At the RPBE on r2SCAN geometries level, Ga impurity in NiSi (Pnma, #62) (rich conditions defined by equilibrium with the elemental solids or by vacancy formation energies falling to zero, other intermetallic or compound phases disregarded) (remark: the same calculation in r2SCAN missed its lab check; this route is in doubt) shows an equilibrium activation energy of diffusion by Si vacancies, from its most stable site (Ni-rich) of 1.97 eV and an equilibrium activation energy of diffusion by Si vacancies, from its most stable site (Si-rich) of 2.90 eV.
At the optB86b-vdW on r2SCAN geometries level, dissolved Li in TiSi2 (Fddd) (rich limits set by the pure elements or spontaneous vacancies, ignoring other compounds) (remark: the same calculation in r2SCAN missed its lab check) shows an equilibrium activation energy of diffusion by Si vacancies, from its most stable site (Ti-rich) of 2.28 eV and an equilibrium activation energy of diffusion by Si vacancies, from its most stable site (Si-rich) of 3.62 eV.